- kesterite CZGS, (110) plane strained biaxially by -3%: rev-vdW-DF2 mean atomic volume 18.4 Å³/atom
- Y4Au3Li (space group P4/mmm), +1.2% biaxial strain in the (001) plane: r2SCAN mean atomic volume 24.1 Å³/atom
- Cd5SnS5Te (space group P3m1): PBEsol mean atomic volume 21.8 Å³/atom
- CsKCd2As2 (space group No. 99): r2SCAN mean atomic volume 30.5 Å³/atom